Calculated properties

When the Zn interstitial in germanium-I (at the measured lattice, charge +1, spin 1/2, about Td symmetry, nucleus: Ge with 4 Ge at 2.45 to 2.51 Å and 1 Zn at 2.57 Å, 2.57 Å from the atom with the most spin, mean of 4 alike) is calculated with HSE06 hybrid DFT (remark: probably depends on the cell's size; the isotropic part lacks core polarization), the germanium-73 hyperfine tensor eigenvalue closest to zero is -32.3 MHz, the ⁷³Ge hyperfine principal value A2 (ordered by magnitude) is -33.3 MHz and the ⁷³Ge principal hyperfine coupling constant (largest in magnitude) is -33.3 MHz. We ran transition-state theory with Eckart tunneling on CCSD(T)//ωB97X-D3(BJ) on the gas-phase formation of SnH3(CH3) and BH2CH3 from SnH2(CH3)2 and BH3 via ligand exchange (remark: not checked against measurements; its basis overbinds saddles with such heavy atoms, so the barrier is probably too low) and found that its common logarithm of the high-pressure limiting rate coefficient in cm³ molecule⁻¹ s⁻¹ at 100 °C is -18.3, its common logarithm of the high-pressure limiting rate coefficient in cm³ molecule⁻¹ s⁻¹ at 200 °C is -17.2, its common logarithm of the high-pressure limiting rate coefficient in cm³ molecule⁻¹ s⁻¹ at 300 °C is -16.5 and its common logarithm of the high-pressure limiting rate coefficient in cm³ molecule⁻¹ s⁻¹ at 400 °C is -15.9. When P incorporated on the Al sublattice in wurtzite aluminum nitride (total magnetic moment 1 μB for q = -1 and 0 μB for q = -2) is calculated with HISS (remark: one charge is never the lowest (negative U); such values missed their lab check), the vertical transition energy for radiative electron capture, initial charge state -1 is 0.57 eV, the optical ionization energy (vertical) for electron detrapping from charge -2 is 2.58 eV, the vertical emission energy for radiative hole capture at charge state -2 is 4.04 eV and the vertical photoionization energy for hole emission from charge state -1 is 6.05 eV. We ran PBEsol on HSE06 geometries on the C-Mg pair (C_{O}–Mg_{Hf}) in HZO (Pc, monoclinic) (polar orthorhombic phase, Hf and Zr in alternate (001) planes, charge -1, spin 1/2, on the O site with 2 Hf and 1 Zr at a mean 2.11 Å, about C1 symmetry, nucleus: Zr with 6 O at 2.06 to 2.44 Å and 1 C at 2.31 Å, 2.31 Å from the atom with the most spin) and found that its ⁹¹Zr quadrupole coupling constant CQ is 34.4 MHz and its atomic spin population (Voronoi partitioning) is 0.053 electrons. When gaseous MoH(C6H6)I(CO)2 is calculated with ωB97X-D3(BJ), the dipole moment μ is 7.25 D. We ran r2SCAN+rVV10 on a 5-atom cluster of niobium on an α-cristobalite SiO2(101) slab terminated with 4.9 single silanols nm⁻² (lowest in energy among the heaped or upright isomers) (remark: may include a change of the surface itself) and found that its minimum intra-cluster Nb-Nb bond length is 2.45 Å, its d_min to surface O is 2.20 Å, its Bader net charge on the supported cluster (positive = electron-deficient) is 1.14 e, its Hirshfeld net spin population N↑ − N↓ of the cluster is 0.8 Bohr magnetons and its E_adh (vs. isolated cluster at its as-adsorbed geometry, positive if bound) is 3.03 eV. We ran PBEsol ΔSCF on r2SCAN+rVV10 geometries on an I atom (bonded to 2 Zn of the surface) of reacted SiH2I2 (split into H2ISi (on O and Zn) and I (on Zn)) on clean wurtzite ZnO(10-10) (adsorbed at an areal density of 0.75/nm²) (remark: its lab check passed, but had no case like this; other products may be lower) and found that its I 3d5/2 binding energy (referenced to the vacuum level of the adsorbate-free surface, calibrated to one measured line) is 624.99 eV. We ran HSE06 hybrid DFT on interstitial N2 in a-InGaZnO with In:Ga:Zn = 1:2:1 (averaged over void-adjacent sites) (remark: a learned potential made the glass; not checked against measurements; a lower hop is often missed; one hop doesn't show how mobile it is) and found that its barrier height of the easiest single hop of N2 to a new site, charge state 0 is 2.14 eV. When SiH3CH3(a) → SiH2CH3(a) + H(a) on Si-terminated NbSi2(10-12) predosed to a coverage of 6.5 Br atoms/nm² (1.53 nm² surface supercell) is calculated with r2SCAN+rVV10//rev-vdW-DF2 (remark: the same calculation in rev-vdW-DF2 missed its lab check on clean surfaces' barriers; the surface itself rearranges; an adsorbed state may be short-lived), the activation barrier relative to the adsorbed reactant is 0.79 eV. We ran PBEsol on r2SCAN geometries on substitutional Pt in osmium (P6_3/mmc, hexagonal) (remark: not checked against measurements) and found that its solution energy of Pt relative to bulk Pt is 0.44 eV. When a native O atom near the interface of SiO2 on Si(110) (1.0 Å into the amorphous SiO2 from interface 2, total charge +1, reaction: H in a bond of the channel → H on the interface's O) is calculated with HISS + transition-state theory with a kT/h prefactor (remark: one path at one site in one model; may include a change elsewhere in the stack; not checked against measurements), the log₁₀ of the forward reaction rate (s⁻¹) including zero-point energy at 125 °C is -8.4, the log₁₀ of the forward reaction rate (s⁻¹) including zero-point energy at 400 °C is 0.5, the log10(k_reverse [s⁻¹]) at 125 °C, incl. ZPE is -9.0 and the log10(k_reverse [s⁻¹]) at 400 °C, incl. ZPE is 0.2. When an O atom (neighbours Zn at 2.01 Å (which has 4 O), In at 2.14 Å (5 O), In at 2.14 Å (5 O), In at 2.37 Å (5 O)) in amorphous In-Ga-Zn oxide (In:Ga:Zn = 2:1:3) (defect-free, quenched sample 2, 1 eV broadening, energy scale calibrated to ZnO's measured peak) is calculated with r2SCAN with half a core hole (remark: not checked against measurements; a learned potential made the glass), the absolute height of the 1st of 2 peaks in the oxygen K-edge absorption spectrum is 1.22 Mb and the O K-edge XAS peak cross-section (peak 2 of 2) is 1.00 Mb. We ran r2SCAN+rVV10 + transition-state theory with a kT/h prefactor on an O dangling bond (backed by one Hf) near the interface of amorphous HfO2 on monolayer MoS2 (1.4 Å into the amorphous HfO2 from interface 1, total charge 0, reaction: O-H + H′2 → O-H′ + HH′) (remark: one path at one site in one model; more than one step, with one saddle converged; not checked against measurements) and found that its log₁₀ of the forward reaction rate (s⁻¹) including zero-point energy at 125 °C is -0.6, its log₁₀ of the forward reaction rate (s⁻¹) including zero-point energy at 400 °C is 5.1, its log10(k_reverse [s⁻¹]) at 125 °C, incl. ZPE is -0.6 and its log10(k_reverse [s⁻¹]) at 400 °C, incl. ZPE is 5.1. When Ti on Hf's site next to a vacancy of O in HfSiO4 (I41/amd) (charge +2, atom: O with 2 Si at 1.65 to 1.76 Å and 1 Hf at 2.29 Å, 4.2 Å from the defect) is calculated with PBEsol ΔSCF on r2SCAN geometries (remark: such values missed their lab check), the change in oxygen 1s binding energy from its perfect-crystal value is 1.63 eV. When the reaction Ti(CH3)Cl3* → TiCl3* + CH3* on Si-terminated C54-TiSi2(111) precovered with 17.6 H per nm² (1.36 nm² surface supercell) is calculated with rev-vdW-DF2 (remark: this method missed its lab check on clean surfaces' barriers; the layer has a lower arrangement that the search missed; the barrier may be far too high, as the path may not begin at the reactant's lowest pose; the surface itself rearranges; the layer rearranges into a higher form than its reference, and a lower one may exist; the search may have missed a lower arrangement of the layer; may include a further rebuilding of the surface; only an estimate, as no saddle converged), the transition-state energy referenced to the vapor-phase reactant is 0.02 eV and the difference in gas-referenced transition-state energy between the covered and clean surfaces (covered − clean) is 0.97 eV. We ran RPBE on r2SCAN geometries on substitutional Au on the W site in amorphous W50Si20N30 (averaged over sites) (remark: not checked against measurements; a learned potential made the glass) and found that its substitutional formation energy referenced to bulk Au and bulk W is 1.67 eV.